DFT results

film of TiTe$_{2}$(0001) on monoclinic MoO$_{2}$(10$\bar{1}$) by r2SCAN+rVV10 => work per unit area to separate the interface into two free surfaces 0.311 J/m², minimum atom–atom distance between film and substrate 3.09 angstrom, work function difference (film minus the substrate) 0.154 eV